Simulation summary

[r²SCAN] Mg3Pt2Au in P4/mmm: optical absorption per unit volume of a small spherical particle in water between 400 and 700 nm = 18 μm²/μm³, optical absorption per unit volume of a small spherical particle in water between 700 and 1350 nm = 3.1 μm²/μm³
[r²SCAN] Mg8CuAu2 in C2/m: optical absorption per unit volume of a small spherical particle in water between 400 and 700 nm = 13 μm²/μm³, optical absorption per unit volume of a small spherical particle in water between 700 and 1350 nm = 2.9 μm²/μm³
[r²SCAN] TiTa5C4 in C2/m: optical absorption per unit volume of a small spherical particle in water between 400 and 700 nm = 12 μm²/μm³, optical absorption per unit volume of a small spherical particle in water between 700 and 1350 nm = 4.5 μm²/μm³
[r²SCAN] Rh2Zn2Si in P4/mbm: optical absorption per unit volume of a small spherical particle in water between 400 and 700 nm = 18 μm²/μm³, optical absorption per unit volume of a small spherical particle in water between 700 and 1350 nm = 6.4 μm²/μm³